r2SCAN gives an O atom (bonded to 1 In, 1 Ga and 2 Zn; 3.08 Å from the defect) at an O vacancy holding two H (charge +2; as one H on metal and a hydroxyl; the missing O was bonded to 2 In, 1 Ga and 1 Zn; nearest metals Ga at 1.7 Å, Zn at 2.0 Å, In at 2.6 Å, In at 2.9 Å and Ga at 3.1 Å) in low-density amorphous InGaZnO4 (5.53 g/cm³) (remark: not checked against measurements; a learned potential made the glass; without the cell's charged background, about 0.2 eV higher per unit of positive charge; with the core hole its sign may differ) an initial-state O 1s core-level binding energy shift relative to the O average in the defect-free film of 0.63 eV and an initial-state oxygen 1s core-electron binding energy minus that of the same atom without the defect of 0.09 eV.

rev-vdW-DF2 predicts that one Ge atom filling a monovacancy 4.2 Å beneath the Ru(0001) surface (remark: this method missed its lab check on pure metals) has an E_f(Ge_Ru) with respect to solid Ge and Ru of 0.31 eV.

transition-state theory on r²SCAN+rVV10 gives dimethylbis(methylcyclopentadienyl)hafnium adsorbed on a full inhibitor layer of (dimethylamino)trimethylsilane (bound by SiMe3(NMe2) + H* → SiC3H9* + C2H7N; 2.8 per nm²), less one molecule per cell, on amorphous SiO2 with 4.1 OH/nm² (1.45 nm² cell, gas at 10 Pa) (remark: not checked against measurements; one patch of a glass that a learned potential made; the slab has a lower form; with estimated vibrations) a common logarithm of the fraction of sites occupied by the intact molecule at equilibrium at 250 °C, disregarding reactions of -7.3.

RPBE//r²SCAN+rVV10 predicts that the etch step *HfCl + HCl(g) → *HfCl-Cl + H (on 1 O) (HCl splitting its H-Cl bond; once the site has reacted with 1 HCl) on clean (001)-oriented slab of monoclinic HfO2 (1.06 nm² cell) (remark: not checked against measurements; the surface is metastable, as it has a lower form) has an adsorption energy of the unreacted molecule (negative = exothermic) of 0.19 eV and a product energy with respect to the separated reactants of -0.16 eV.

harmonic transition-state theory on RPBE//rev-vdW-DF2 predicts that HF* → F* + H* on O-precovered Mo(110) (10.7 O/nm²) (1.12 nm² cell) (remark: the layer has a lower arrangement that the search missed) has a base-10 logarithm of the forward reaction rate constant in s⁻¹ at 200 °C of 5.5, a base-10 logarithm of the forward reaction rate constant in s⁻¹ at 300 °C of 6.8, a base-10 logarithm of the forward reaction rate constant in s⁻¹ at 400 °C of 7.7 and a log₁₀ of the reaction probability per gas-surface collision at 300 °C, without blocking by the layer of -8.4.